{"formula": "Zr₂NiGa₃", "sg": "R3̄m", "xc": "GGA-PBEsol", "cell volume per atom [Å³ per atom]": 16}